First-principles data

wurtzite aluminium nitride, Zr-Be pair (Zr_Al–Be_Al), charge +1, spin 1/2, about C1 symmetry, nucleus: Al with 4 N at 1.87 to 1.90 Å, 1.89 Å from the atom with the most spin, the higher in isotropic coupling's size of 2 such; PBEsol on HSE06 geometries; e²qQ/h of ²⁷Al: 4.53 MHz; N↑ − N↓ in the atom's Voronoi cell: 0.000 electrons
corundum (aluminum(III) oxide), Co incorporated on the Al sublattice (Co_Al), charge -1, spin 3/2, about C3 symmetry, nucleus: Al with 6 O at 1.89 to 1.93 Å, 2.7 Å from the atom with the most spin; r²SCAN on HSE06 geometries; e²qQ/h of ²⁷Al: 1.16 MHz; N↑ − N↓ in the atom's Voronoi cell: -0.001 electrons